Simulation summary

NbMgPBr (Pmm2, orthorhombic); GGA-PBEsol; ρ: 3.936 g/cm3; average nearest-neighbor distance ⟨d_NN⟩: 2.435 Å; cell parameter a: 3.638 Å; unit cell dimension b: 4.123 Å; unit-cell parameter c: 6.415 Å; average Nb-site bond length (4 nearest neighbors): 2.500 Å
NbHf3N4 (Pm-3m, cubic); r²SCAN; ρ: 12.57 g/cm3; average nearest-neighbor distance ⟨d_NN⟩: 2.244 Å; cell parameter a: 4.488 Å; average Nb-site bond length (6 nearest neighbors): 2.244 Å